crystal	symmetry	theory	net spin moment [μB per atom]
Zr2Mn4P3	#38	r2SCAN meta-GGA	1.4